Calculated properties

crystal, symmetry, case, functional, remark, result
amorphous InGaZnO4 of low density (5.53 g/cm³), -, "O atom (bonded to 1 In, 1 Ga and 1 Zn; 2.80 Å from the defect) at an O vacancy holding one H (charge -1; as H on metal; the missing O was bonded to 1 Ga and 2 Zn; nearest metals Zn at 1.2 Å, Zn at 1.8 Å, Ga at 1.9 Å, Zn at 3.3 Å and Ga at 3.8 Å)", r2SCAN, "such values missed their lab check; a learned potential made the glass; it may ionize in a larger cell; metals trap two of the electrons, and in HSE06 such forms are almost never as stable as charge +1", quadrupole coupling C_Q of ¹⁷O 5.38 MHz; field-gradient asymmetry η 0.30
orthorhombic RhSi, "Pnma, no. 62", "Cu dopant on a Rh site, rich limits set by the pure elements or spontaneous vacancies, ignoring other compounds", PBEsol on r²SCAN geometries, not checked against measurements, "solution energy (Rh-rich, Cu from bulk Cu) 1.64 eV; solution energy (Si-rich, Cu from bulk Cu) -0.13 eV"
GaAs, -, "As on the Ga site adjacent to a Si dopant on a Ga site, charge +1, Cs symmetry", HSE06 at r²SCAN's lattice, the cell may be too small, "mean distance from Si to 4 As neighbours (for the defect's Si, 64-site cell, one k-point) 2.365 Å"
"(2×1) O overlayer of 0.5 ML coverage on Mo(110), O in threefold hollows", -, "one impact of a neutral 50 eV Ar atom, incident along the normal, aimed at a point 0.1 Å from the highest Mo atom, on a line that passes 1.77 Å from O 1.1 Å above the top and 1.78 Å from O 1.1 Å above the top, slab at 0 K", r²SCAN molecular dynamics, "not checked against measurements; one trajectory, not a mean", "number of the slab's bonds left broken (between the atoms that remain, after relaxing) 4; number of new bonds in the slab (between the atoms that remain, after relaxing) 4"
γ-InSe, "R3m, no. 160", Mn interstitial defect, r²SCAN+rVV10 with HSE06 band edges, not converged with the cell's size; a lower state may be missing; less sure for a partly filled d or f shell; a charge may not be stable, transition level above valence band (+2/+1) 0.99 eV; transition level below conduction band (+2/+1) 0.16 eV; transition level above valence band (+1/0) 1.07 eV; transition level below conduction band (+1/0) 0.08 eV
layered hexagonal (held flat) AlN with Mg on 16.7% of the cation sites and Zr on 16.7% of the cation sites, -, "clamped to the wurtzite phase's (0001) plane at -2% biaxial strain, one quasi-random Al32Mg8Zr8N48 cell", LDA, not checked against measurements, energy relative to the wurtzite film 361.5 meV per formula unit
3C-SiC, F-43m, "C on Si's site next to interstitial H, 3C polytype, charge 0, C3v symmetry, local vibrational mode: the highest of 5, mainly a stretch of C-H", r2SCAN, "rough, as the stretch pulls hard on its neighbours", harmonic wavenumber 2857 cm-1; harmonic wavenumber (D in place of the defect's H) 2094 cm-1; harmonic wavenumber (¹³C in place of ¹²C at a C 1.10 Å from the defect's H) 2849 cm-1
an O vacancy with added 2 H near the interface of orthorhombic Hf0.5Zr0.5O2(100) on amorphous SiO2, -, 5.7 Å into the amorphous SiO2 from interface 1, HSE06, one site in one model; not checked against measurements, binding energy (positive if bound) relative to 2 separate atoms of interstitial H 2.8 Å into the amorphous SiO2 (Fermi level at the CBM of orthorhombic Hf0.5Zr0.5O2) -0.04 eV
reaction Sc(cyclo[CCHCHCHCH])(Me-amd)(Cp)* → Sc(Me-amd)(Cp)* + cyclo[CCHCHCHCH]* on Sc/Si-terminated ScSi(010) (axes c < a < b), -, "Me-amd: N,N'-dimethylacetamidinate", optB88-vdW//rev-vdW-DF2, "the same calculation in rev-vdW-DF2 missed its lab check; an adsorbate's ring lies on the surface, and has nearly left its metal; the saddle is mainly another motion than the bond's breaking", activation barrier from the adsorbed reactant 0.24 eV
gaseous NMe2⁺, -, "singlet, rearranged, cation of: dimethylaminyl radical", ωB97X-D3(BJ), -, zero-point energy 2.267 eV
tetragonal ordered Ga₀.₅Al₀.₅Sb, "P-4m2, no. 115", "Ar interstitial defect, an ordered alloy, in the growth that favours it most, with chemical potentials relative to the elements of 0 eV for Ar", r²SCAN+rVV10 with HSE06 band edges, a lower state may be missing; not checked against measurements, formation energy with Fermi level at valence band top (charge 0) 3.07 eV; formation energy with Fermi level in mid gap 3.07 eV
reaction NiCpN* → Ni(Cp)* + N* on Al-terminated Ni2Al3(10-11), -, -, harmonic transition-state theory on optB88-vdW//rev-vdW-DF2, the same calculation in rev-vdW-DF2 missed its lab check on barriers, "log10 of the forward rate constant in s⁻¹ (200 °C) 8.1; log10 of the forward rate constant in s⁻¹ (300 °C) 9.0; log10 of the forward rate constant in s⁻¹ (400 °C) 9.5; log10 of the backward rate constant in s⁻¹ (300 °C, per site at unit coverages) -5.9"
"hydroxylated monoclinic HfO2(-111), with 2.3 terminal OH, 2.3 bridging OH and 2.3 H2O per nm²", -, "Ru atom (bonded to 4 O, and to 2 O of the surface) of intact adsorbed RuO4, coverage 0.76 per nm²", PBEsol ΔSCF on r²SCAN+rVV10 geometries, "not checked against measurements; a bond of the surface opens; less sure, as electrons probably drifted into a level that the hole pulls down; less sure for a transition metal in a compound", core-level Ru 3d5/2 binding-energy shift (relative to Ru bonded to 4 O in gaseous RuO4) -3.51 eV
clean (111) surface of iridium, -, "band of the in-plane vibration of H bonded to three Ir (the lower in wavenumber of 2 such; one mode per cell) at the reacting site after the step Ru(EtCp)2 → C14H17Ru* + H* (Ru(EtCp)2 dissociates at a C-H bond of an ethyl's CH3), 1.0 nm² cell", PBEsol, not checked against measurements; the product may have lower forms, "infrared intensity (per cell, field normal to the surface) 0.0 km/mol"
AlN, -, "Be dopant on an Al site adjacent to an Y dopant on an Al site, charge 0, spin 1/2, about C1 symmetry, nucleus: Al with 4 N at 1.88 to 1.90 Å, 4.37 Å from the atom with the most spin", r²SCAN on HSE06 geometries, the isotropic part lacks core polarization, isotropic ²⁷Al hyperfine coupling a 16.2 MHz; axial ²⁷Al hyperfine coupling b (A∥ = a + 2b) 4.11 MHz
orthorhombic Ni₂Si, "Pnma, no. 62", "vacancy-mediated migration of vanadium, on Ni's site, paired with a vacancy of Ni, axes b < a < c", r2SCAN, not checked against measurements, solute-vacancy binding energy (positive if they attract) 0.19 eV
a-InGaZnO (In:Ga:Zn = 1:3:6), -, "Zn atom (bonded to 4 O; 3.35 Å from the defect) at an O vacancy with one H 2.5 Å away (charge -1; as H on metal; the missing O was bonded to 1 Ga and 2 Zn; the metals nearest to the vacant site are Zn at 1.3 Å, Ga at 1.7 Å, Ga at 2.8 Å, Zn at 2.9 Å and Zn at 3.4 Å)", HSE06 on r²SCAN geometries, "such values missed their lab check; a learned potential made the glass; metals trap two of the electrons, and in HSE06 such forms are almost never as stable as charge +1", quadrupole coupling C_Q of ⁶⁷Zn 21.6 MHz
Ru migration along the Σ5 (210)[001] symmetric tilt grain boundary in fcc Rh, -, -, RPBE, the same calculation in r2SCAN missed its lab check, migration barrier of the pair of substitutional Ru and a vacancy on Rh sites (along [1-20]) 1.32 eV; migration barrier of the Ru interstitial or interstitialcy (along [001]) 0.89 eV; migration barrier of the Ru interstitial or interstitialcy (along [1-20]) 1.07 eV
amorphous In-Zn oxide (In:Zn = 5:1), -, "In atom (bonded to 5 O; 3.91 Å from the defect) at interstitial H (charge +1; as a hydroxyl; nearest metals In at 2.6 Å, In at 2.8 Å, In at 2.9 Å, In at 2.9 Å and In at 3.1 Å)", HSE06 on r²SCAN geometries, "such values missed their lab check, which had only other elements; a learned potential made the glass", quadrupole coupling C_Q of ¹¹⁵In 251 MHz
a-InGaZnO (In:Ga:Zn = 3:1:1), -, "O atom (bonded to 2 In and 1 Ga; 2.76 Å from the defect) at interstitial H (charge -1; as H on metal; nearest metals Zn at 1.7 Å, In at 1.8 Å, Zn at 2.8 Å, Ga at 3.1 Å and In at 3.2 Å)", LAK on r²SCAN geometries, such values missed their lab check; a learned potential made the glass; usually not the lowest form at this charge, quadrupole coupling C_Q of ¹⁷O 5.32 MHz
α-cristobalite SiO2(101) with 4.9 single silanols per nm², -, "band of the O-H stretch of hydrogen-bonded OH bonded to Al and Si (one mode per cell) at the reacting site after the step Al-O-H* + HfCl4 → Al-O-HfCl3* + HCl (earlier: AlMe3 monomer binds at O-H and loses Me as CH4, then H2O replaces the grafted group's Me with OH, releasing CH4 (twice)), 1.6 nm² cell", r²SCAN+rVV10, the product may have lower forms, mean length of the stretching bonds 0.996 Å; Cartesian force constant between the bond's two atoms (along the bond) 33.8 eV/Å²; hydrogen-bond length from H to Cl 2.05 Å
amorphous In-Zn oxide (In:Zn = 2:1), -, "random O atom, defect-free", LAK with a full core hole on r²SCAN geometries, such values missed their lab check; a learned potential made the glass, "centroid of the O K-edge absorption (over 528 to 548 eV, with 1 eV broadening, calibrated to ZnO's measured peak, mean over the 9 sites where it's bonded to 4 In) 538.26 eV; centroid of the O K-edge absorption (over 528 to 548 eV, with 1 eV broadening, calibrated to ZnO's measured peak, mean over the 4 sites where it's bonded to 1 In and 3 Zn) 538.45 eV"
cleavage of the Ta–O bond by H₃PO₄ in water for the TaO(OH)₂-OTaO(OH)₂ cluster model of Ta₂O₅, -, "6 further explicit waters, etchant at 1 mol/L, an alternative to the lowest path found, a path on which the metal first binds the new group", ωB97M-V/SMD//B3LYP-D4, "this method missed its lab check; the metal has fewer neighbors than in many solids, so may react far more easily than its film; the metal may hold too few waters; ωB97M-V's barriers on metals are below measured ones; forms with a further bridge, which can be much lower, were left out", Gibbs energy barrier at 25 °C (largest rise from the reactants or any minimum reached first) 69.1 kJ/mol
Si(100)-2×1 fully terminated by H–Si–Si–H dimers, -, "reaction Si-H* + GeBr4 → Si-GeBr3* + HBr (ligand exchange on a hydrogen-ended surface), 1.18 nm² cell", HSE06-D3(BJ)//r²SCAN+rVV10, not checked against measurements, "activation barrier (from the adsorbed state) 1.53 eV; transition-state energy (relative to the separated reactants) 0.91 eV; reverse barrier (from the adsorbed products) 1.63 eV; overall barrier (largest rise from any state to a later one, desorption included) 1.53 eV"
clean (110) surface of tantalum, -, "surface Ta atom (bonded to H and 10 Ta; level with the adsorbate-free surface's top heavy atom; one of 2 alike) beside reacted HF (split into F (on Ta) and H (on Ta)), coverage 0.81 per nm²", RPBE ΔSCF on r²SCAN+rVV10 geometries, "its lab check passed, but had no case like this; other products may be lower", "core-level Ta 4f7/2 binding energy (from the Fermi level, calibrated to one measured line) 21.90 eV; core-level Ta 4f7/2 binding-energy shift (relative to the substrate's own line) 0.33 eV"
amorphous oxide of In and Ga in the atomic ratio 1:2, -, "O atom (bonded to 2 In and 2 Ga; 3.22 Å from the defect) at an O vacancy (charge 0; the missing O was bonded to 3 Ga; nearest metals Ga at 1.5 Å, In at 2.2 Å, Ga at 2.8 Å, Ga at 2.9 Å and Ga at 3.4 Å)", LAK on r²SCAN geometries, such values missed their lab check; a learned potential made the glass, quadrupole coupling C_Q of ¹⁷O 1.48 MHz
the gas-phase protolysis WBr5 + PH3 → W(PH2)Br4 + HBr, -, -, ωB97M-V//ωB97X-D3(BJ), this method missed its lab check on activation energies; strong spin-orbit coupling is left out, "activation enthalpy at 298 K (from separated reactants, doublet path) 64.3 kJ/mol"
hexagonal Os, "P6₃/mmc, no. 194", "free-standing 3.01 nm thick (11-20) film, 22 atomic layers, 300 K, current along [0001]", RPBE on rescaled r²SCAN geometries, not checked against measurements; functionals differ widely on its moments, ballistic conductance per width 39.1 G₀/nm; ballistic conductance per cross-sectional area 0.997 ×10¹⁵ S/m²; ratio to the bulk's ballistic conductance per area 0.705; ratio to the bulk's conductivity (at the same constant relaxation time) 0.479; share of the ballistic conductance in the majority spin channel 51 %
"HfSi(210) surface reaction SiClI* → SiCl* + I* (Si-terminated slab, cell edges b < c < a)", -, -, harmonic transition-state theory on r²SCAN+rVV10//rev-vdW-DF2, the same calculation in rev-vdW-DF2 missed its lab check on barriers, "log10 of the forward rate constant in s⁻¹ (200 °C) 10.7; log10 of the forward rate constant in s⁻¹ (300 °C) 11.1; log10 of the forward rate constant in s⁻¹ (400 °C) 11.3; log10 of the backward rate constant in s⁻¹ (300 °C, per site at unit coverages) 9.9"
monoclinic Ga₂O₃, -, "Al dopant on a Ga site adjacent to a Be dopant on a Ga site, charge -1, on the Ga site with 6 O at 1.94 to 2.07 Å and the Ga site with 4 O at 1.84 to 1.87 Å", r2SCAN, -, Bader charge of Ga (one atom 2.7 Å from the defect's centre) 1.99 e; Bader charge of O (mean over 2 atoms 2.8 Å from the defect's centre) -1.40 e; Bader charge of O (one atom 2.9 Å from the defect's centre) -1.40 e; Bader charge of O (one atom 3.0 Å from the defect's centre) -1.41 e; Bader charge of O (one atom 3.5 Å from the defect's centre) -1.39 e; Bader charge of Ga (one atom 4.0 Å from the defect's centre) 1.90 e
β-Si₃N₄(10-10) with 4.5 NH₂/nm² and 4.5 NH/nm², -, "band of the C-H stretch of CH3 bonded to N (the lower in wavenumber of 2 such; 3 modes per cell) at the reacting site after the step N-H* + Hf(NMe2)4 → N-Hf(NMe2)3* + HNMe2, 1.3 nm² cell", PBEsol, "not checked against measurements; the product may have lower forms; rough, from few k-points", "infrared intensity (per cell, summed over both in-plane directions) 340 km/mol"
2×2 In₀.₅Ga₀.₅P(001) surface under H coverage, -, "band of the bend of PH bonded to Ga, In and P (the higher in wavenumber of 2 such; one mode per cell) at the reacting site before the step PH3(g) + H* → PH2* + H2(g) (at a surface P atom; with one H on each dimer), 1.3 nm² cell", r²SCAN+rVV10, not checked against measurements, "infrared intensity (per cell, field normal to the surface) 0.1 km/mol"